Simulation summary

K3Y3SnS8 in R-3m | r2SCAN+rVV10 | energy separation between the two highest valence bands: 0.00 eV
triclinic B9CsH14 in P-1, No. 2 | DFT-r2SCAN | energy separation between the two highest valence bands: 0.00 eV
tetragonal O2TeY2 in I4/mmm, No. 139 | DFT-r2SCAN | energy separation between the two highest valence bands: 1.44 eV
rhombohedral CaGa2O7Sb2 in R32, No. 155 | DFT-r2SCAN | energy separation between the two highest valence bands: 0.26 eV
monoclinic LaO12Sr3V3 in Cm, No. 8 | DFT-r2SCAN | energy separation between the two highest valence bands: 0.01 eV
monoclinic O5TaV in P2_1/c, No. 14 | DFT-r2SCAN | energy separation between the two highest valence bands: 0.00 eV
monoclinic Cl2Te3 in P2_1/c, No. 14 | r2SCAN+rVV10 | energy separation between the two highest valence bands: 0.00 eV
monoclinic NaO7Se2Sm in P2_1/c, No. 14 | DFT-r2SCAN | energy separation between the two highest valence bands: 0.06 eV